Computed values

Crystal & System & Method & Remark & Result \\
\hline
melt-quenched amorphous SiNO (atomic ratio Si:N:O = 40:40:20) & Ru incorporated on the Si site (RuSi), mean over sites & HSE06 & this method failed its lab check in oxides; a learned potential made the glass & transition level above valence band (+1/0) 0.92 eV; transition level below conduction band (+1/0) 3.76 eV; transition level above valence band (0/-1) 2.10 eV; transition level below conduction band (0/-1) 2.59 eV; transition level above valence band (-1/-2) 3.60 eV; transition level below conduction band (-1/-2) 1.08 eV \\
amorphous La2Hf2O7 & Ru on Hf's site, mean over sites & HSE06 & this method failed its lab check; a learned potential made the glass & transition level above valence band (-1/-2) 3.39 eV; transition level below conduction band (-1/-2) 1.94 eV \\
melt-quenched amorphous InGaZnO (atomic ratio In:Ga:Zn:O = 14.3:14.3:14.3:57.1) & Na incorporated on the Zn site (NaZn), mean over sites & HSE06 & this method failed its lab check; a learned potential made the glass & transition level above valence band (0/-1) 0.84 eV; transition level below conduction band (0/-1) 1.85 eV \\
amorphous HfO2 & Pt on Hf's site, mean over sites & HSE06 & this method failed its lab check; a learned potential made the glass & transition level above valence band (-2/-4) 3.78 eV; transition level below conduction band (-2/-4) 1.84 eV \\
melt-quenched amorphous LaO (atomic ratio La:O = 40:60) & Rh incorporated on the La site (RhLa), mean over sites & r2SCAN & the same calculation in HSE06 failed its lab check; a learned potential made the glass & transition level above valence band (+1/0) 1.02 eV; transition level above valence band (0/-1) 1.67 eV; transition level above valence band (-1/-2) 2.26 eV \\
melt-quenched amorphous LaAlO (atomic ratio La:Al:O = 20:20:60) & Zr incorporated on the Al site (ZrAl), mean over sites & r2SCAN & the same calculation in HSE06 failed its lab check; a learned potential made the glass & transition level above valence band (+1/0) 3.59 eV; transition level above valence band (0/-1) 4.20 eV \\
melt-quenched amorphous TaO (atomic ratio Ta:O = 28.6:71.4) & Zr incorporated on the Ta site (ZrTa), mean over sites & r2SCAN & the same calculation in HSE06 failed its lab check; a learned potential made the glass & transition level above valence band (0/-1) 0.30 eV; transition level above valence band (-1/-2) 3.82 eV \\
melt-quenched amorphous InO (atomic ratio In:O = 40:60) & interstitial Ni atom (Ni(i)), mean over sites & HSE06 & this method failed its lab check; a learned potential made the glass & transition level above valence band (+3/+2) 0.84 eV; transition level below conduction band (+3/+2) 1.28 eV \\